Task: estimate the r2SCAN result for orthorhombic NiSbSe (Pmn21).
Answer: C44 52.3 GPa, C55 38.9 GPa and C66 38.4 GPa

Task: estimate the r2SCAN result for CuMgP2O7 (P-1).
Answer: C44 50.9 GPa, C55 82.8 GPa, C66 80.1 GPa, C14 -5.5 GPa, C15 37.2 GPa and C16 -9.2 GPa

Q: What does r2SCAN+U give for orthorhombic MoO5P (Pnma)?
A: The C11 is 116 GPa, the C12 is 47.1 GPa, the C13 is 33.1 GPa, the C22 is 297 GPa, the C23 is 24.5 GPa and the C33 is 56.7 GPa.

Task: estimate the r2SCAN+rVV10 result for triclinic C7H8MnN4O3 (P-1).
Answer: C44 19.4 GPa, C55 14.6 GPa, C66 11.9 GPa, C14 -0.7 GPa, C15 3.2 GPa and C16 -1.4 GPa

Task: estimate the r2SCAN result for hexagonal Zn5Eu (P6/mmm).
Answer: C11 114 GPa, C12 50.0 GPa, C13 41.2 GPa, C33 162 GPa and C44 51.1 GPa

Task: estimate the r2SCAN result for monoclinic RuPtCa2O6 (C2/m).
Answer: C11 276 GPa, C12 110 GPa, C13 180 GPa, C22 273 GPa, C23 150 GPa and C33 275 GPa

Q: What does r2SCAN+U give for triclinic MgGe4V2O12 (P1)?
A: The C45 is -15.4 GPa, the C46 is -22.7 GPa and the C56 is -8.6 GPa.

Task: estimate the r2SCAN+rVV10 result for orthorhombic PbTlI3 (Cmcm).
Answer: C11 34.0 GPa, C12 18.9 GPa, C13 15.1 GPa, C22 25.1 GPa, C23 16.9 GPa and C33 39.2 GPa

Task: estimate the r2SCAN result for monoclinic CuMgLa (C2/m).
Answer: C46 3.1 GPa

Task: estimate the r2SCAN result for hexagonal FeZr6P2 (P-62m).
Answer: C11 217 GPa, C12 94.9 GPa, C13 87.3 GPa, C33 164 GPa and C44 80.0 GPa

Q: What does r2SCAN+U give for MgMnV(PO4)2F2 (P1)?
A: The C44 is 59.9 GPa, the C55 is 46.0 GPa, the C66 is 44.9 GPa, the C14 is -5.5 GPa, the C15 is -8.9 GPa and the C16 is 0.7 GPa.

Task: estimate the r2SCAN result for trigonal Ru2MgBa3O9 (P-3m1).
Answer: C11 268 GPa, C12 87.4 GPa, C13 78.2 GPa, C33 275 GPa, C44 80.5 GPa and C14 11.8 GPa

Q: What does r2SCAN give for orthorhombic IrRhY2Ge2 (Pmc21)?
A: The C11 is 231 GPa, the C12 is 121 GPa, the C13 is 69.6 GPa, the C22 is 196 GPa, the C23 is 98.0 GPa and the C33 is 218 GPa.

Task: estimate the r2SCAN result for orthorhombic Nd4O4Se3 (Amm2).
Answer: C11 167 GPa, C12 49.6 GPa, C13 49.2 GPa, C22 184 GPa, C23 61.1 GPa and C33 129 GPa

Q: What does r2SCAN give for HfTiAuN (Cmcm)?
A: The C11 is 360 GPa, the C12 is 92.7 GPa, the C13 is 136 GPa, the C22 is 276 GPa, the C23 is 179 GPa and the C33 is 325 GPa.

Task: estimate the r2SCAN result for orthorhombic ZnSiO3 (Ibam) (remark: elastically unstable).
Answer: C44 23.4 GPa, C55 -11.7 GPa and C66 54.1 GPa

Task: estimate the r2SCAN result for tetragonal CuPt9Mn2 (P4/mmm).
Answer: C11 310 GPa, C12 194 GPa, C13 192 GPa, C33 312 GPa, C44 110 GPa and C66 107 GPa

Q: What does r2SCAN give for monoclinic WLa2SrO7 (P21/c)?
A: The C44 is 47.0 GPa, the C55 is 67.4 GPa, the C66 is 69.2 GPa, the C15 is -4.7 GPa, the C25 is -3.6 GPa and the C35 is -17.3 GPa.

Q: What does r2SCAN+rVV10 give for tetragonal SnMnZnCuSe4 (I-4)?
A: The C11 is 69.2 GPa, the C12 is 49.5 GPa, the C13 is 49.8 GPa, the C33 is 70.8 GPa, the C44 is 13.6 GPa and the C66 is 11.7 GPa.

Task: estimate the r2SCAN result for Zr12AgAl3 (P4/mmm).
Answer: C11 149 GPa, C12 77.5 GPa, C13 78.7 GPa, C33 147 GPa, C44 60.0 GPa and C66 61.9 GPa

Task: estimate the r2SCAN result for monoclinic BaZrAs2O8 (C2/m).
Answer: C44 42.4 GPa, C55 30.9 GPa, C66 31.3 GPa, C15 -14.4 GPa, C25 -17.5 GPa and C35 -11.6 GPa

Q: What does r2SCAN give for tetragonal Pt2MgLa2 (P4/mbm)?
A: The C11 is 94.4 GPa, the C12 is 65.9 GPa, the C13 is 68.5 GPa, the C33 is 123 GPa, the C44 is 32.1 GPa and the C66 is 33.3 GPa.

Task: estimate the r2SCAN result for tetragonal AuRh3Sc4 (P4/mmm).
Answer: C11 222 GPa, C12 92.9 GPa, C13 105 GPa, C33 204 GPa, C44 52.9 GPa and C66 47.7 GPa

Q: What does r2SCAN give for orthorhombic HfSc3P4 (Cmmm)?
A: The C11 is 214 GPa, the C12 is 40.6 GPa, the C13 is 86.1 GPa, the C22 is 264 GPa, the C23 is 39.9 GPa and the C33 is 216 GPa.